{"formula": "BaVO2(AsO4)", "sg": "P21/c, #14", "xc": "DD-r2SCANH with spin-orbit coupling", "bandgap difference (lowest direct − fundamental, DD-r2SCANH) [eV]": 0.03}
{"formula": "Co3Se4", "sg": "P-3m1", "xc": "r2SCAN+rVV10", "site magnetic moment (max.) [Bohr magnetons]": 1.89, "net magnetization [T]": 0.00, "unsigned degree of spin polarisation at EF [%]": 0.00, "energy of the lowest non-ferromagnetic order relative to the ferromagnetic state [meV per magnetic atom]": -44}
{"formula": "Pt5Zn3 (010)", "sg": "Cmmm, #65", "xc": "DFT (r2SCAN)", "surface formation energy [J/m²]": 1.78}
{"formula": "RbInGa2F8", "sg": "Pmmn, #59", "xc": "derived from HSE06, and from the study of self-trapping (r2SCAN+rVV10, with the carrier's self-interaction removed), with any spin-orbit correction", "theoretical energy gap, corrected for any spin-orbit coupling, minus the depth of the self-trapped hole (STH) state measured from the VBM [eV]": 1.81}
{"formula": "BaSF", "sg": "Cmce, #64", "xc": "DFT (r2SCAN)", "heat of formation [eV per atom]": -2.92}
{"formula": "MnGa15As15Te (11-20)", "sg": "R3m, #160", "xc": "DFT (r2SCAN)", "surface formation energy [J/m²]": 0.66}
{"formula": "GdCu18In9Ga8O36", "sg": "P3m1, #156", "xc": "DFT (r2SCAN)", "bulk modulus [GPa]": 150}
{"formula": "ordered Sn0.2Ge0.8", "sg": "I41/a, #88", "xc": "r2SCAN+rVV10", "shear modulus [GPa]": 46, "Young's modulus [GPa]": 112}